Calculated properties

r2SCANh run on trigonal Sr3Ga4O6S3 in P312 finished: average volume per atom = 19 Å³ per atom
r2SCAN+rVV10 run on monoclinic RhAu3Sb2 in P2_1/c finished: crystallographic density Dx = 13.14 g/cm^3, ΔE vs. competing phases = 51 meV/atom, crystal binding energy relative to isolated atoms = 4.01 eV/atom, electronic density of states at the Fermi level N(EF) = 0.24 per eV per atom
DFT-r2SCAN run on cubic Fe3Ni24Ge4Sb (1 1 1) in Pm-3m finished: surface energy = 1.8 J m⁻²
DFT-r2SCAN run on monoclinic Ce2MnSe4 in P2_1 finished: formation energy from the elements = -1.8 eV/atom